| crystal | space group | case | functional | result |
|---|---|---|---|---|
| Hf4Ta8BiSb2As | Pmm2 | - | r2SCAN | formation energy -0.3 eV per atom |
| Hf4C3 | C2/m | spin-orbit: if heavy | the bands' velocities (r2SCAN, with PBEsol's spin-orbit correction) | plasma energy in r2SCAN 3.87 eV |
| beta′-molybdic anhydride | P2_1/c | - | r2SCAN | bulk modulus 34 GPa |
| LiTaO2 | R3m | - | r2SCAN | electronic permittivity by r2SCAN 7.27 |
| TiWRe2 | Fm-3m | - | Meep, on r2SCAN | wire-grid extinction ratio at 365 nm 49.2 dB; wire-grid transmittance at 365 nm 59 % |
| Zn2PtO4 | Imma | - | r2SCAN | density 8.28 g/cm³; energy above competing phases 13 meV/atom; cohesive energy 4.07 eV/atom |
| Mg3Te2Se | Imm2 | - | HSE06 | computed band gap 3.0 eV |
| ordered FeGa0.25Al0.75 | Pmmm | - | r2SCAN | shear modulus 80 GPa; Young's modulus 202 GPa |
| LiMnN2 | I-42d | - | r2SCAN | formation energy -0.4 eV per atom |
| Ga2GeTe | I-42d | gap: HSE06, wavelength: 1550, thickness: 500 | an independent-particle absorption spectrum (r2SCAN, shifted to HSE06's gap) | computed height of the onset of absorption above the band gap 0.10 eV; refractive index at 1550 nm 3.64; birefringence at 1550 nm 0.031 |
| ordered Ge0.75Si0.25O2 | P-4 | (110) face | r2SCAN | surface energy 1.2 J/m² |
| FeMoO3 | R-3 | - | r2SCANh | largest atomic moment 3.83 μB; magnetisation 0.00 T |
| chalcopyrite CuBSe2 | - | temperature: 900, bands: hse06, carriers: electrons, doping: 19 | AMSET without the carriers' screening of phonons (r2SCAN's bands fitted to HSE06's, with spin-orbit coupling) | mobility of electrons at 900 K by AMSET 96 cm²/(V s); mobility of electrons at 900 K by AMSET along the second-best axis 104 cm²/(V s); share of polar phonons in the pure crystal's scattering of electrons at 900 K 89 %; rate at which polar phonons scatter electrons in the pure crystal at 900 K 36.6 per ps; mobility with 10¹⁹ electrons per cm³ at 900 K by AMSET 67 cm²/(V s); conductivity with 10¹⁹ electrons per cm³ at 900 K by AMSET 107 S/cm |
| half-Heusler ScNiBi | - | - | r2SCAN | bulk modulus 99 GPa |
| Li2PdGa | F-43m | (100) surface | r2SCAN | surface energy 1.0 J/m² |
| SrAg2Si2 | I4/mmm | spin-orbit: if heavy | r2SCAN | phonon-limited resistivity at 300 K along the best direction in r2SCAN, with any correction for spin-orbit coupling 7.68 μΩ cm; ratio of the highest to the lowest resistivity by direction in r2SCAN, with any correction for spin-orbit coupling 1.58; phonon-limited resistivity at 77 K by Ziman's formula in r2SCAN, with any correction for spin-orbit coupling 1.43 μΩ cm; rise of the phonon-limited resistivity with temperature at 300 K in r2SCAN, with any correction for spin-orbit coupling 0.377 % per K; Drude lifetime of the electrons at 300 K in r2SCAN, with any correction for spin-orbit coupling 16.8 fs; plasma energy in r2SCAN, with any correction for spin-orbit coupling 5.36 eV |